First-principles data

| compound | symmetry | system | theory | d_min(Au–Te), q = +1 [Å] |
|---|---|---|---|---|
| trigonal tellurium | P3₁21 | Au interstitial (Auᵢ) | DD-RSH-CAM | 2.60 |